DFT results

Task: estimate the DFT-r2SCAN result for CdHgSeTe (P3m1) (remark: without LO-TO splitting).
Answer: highest Γ-point phonon frequency 170 1/cm

Task: estimate the DFT-PBEsol result for LaFe₂Ge₂ (I4/mmm, No. 139) (remark: without LO-TO splitting).
Answer: highest Γ-point phonon frequency 318 1/cm

Q: What does DFT-PBEsol give for SrRuP (P4/nmm) (-0.8% biaxial strain in the (001) plane) (remark: without LO-TO splitting)?
A: The highest Γ-point phonon frequency is 375 1/cm.

Q: What does MACE-MPA-0 (machine-learned potential) give for MgZnSn2As4 (I-4) (remark: without LO-TO splitting)?
A: The highest Γ-point phonon frequency is 302 1/cm.

Task: estimate the DFT-r2SCAN result for CuBC4N4 (P-43m) (-2.4% biaxial strain in the (001) plane, other dimensions held) (remark: without LO-TO splitting).
Answer: highest Γ-point phonon frequency 2355 1/cm

Task: estimate the DFT-r2SCAN result for AgInCl₄ (I-4, No. 82) (remark: without LO-TO splitting).
Answer: highest Γ-point phonon frequency 313 1/cm

Task: estimate the DFT-PBEsol result for In₂AlSb₃ (Imm2, No. 44) (remark: without LO-TO splitting).
Answer: highest Γ-point phonon frequency 299 1/cm

Q: What does MACE-MPA-0+D3(BJ) (machine-learned potential) give for bcc SF₆ (4 GPa) (remark: without LO-TO splitting)?
A: The highest Γ-point phonon frequency is 816 1/cm.